Calculated properties

Pb2Zn2SeSTe2 (Pm) was studied in DFT (PBEsol), where its ΔEf equals -0.41 eV per atom.
Within vdW-DF, Ag2HgGeTe4 (I-42m) is found to have a ΔEf of -0.07 eV per atom.
Al3P2Bi (P-4m2) was studied in DFT (PBEsol), where its ΔEf equals -0.27 eV per atom.
Within DFT-LDA, VZnSe2 (P-4m2) (remark: doubtful: it includes the strain energy of another functional's geometry) is found to have a ΔEf of -0.18 eV per atom.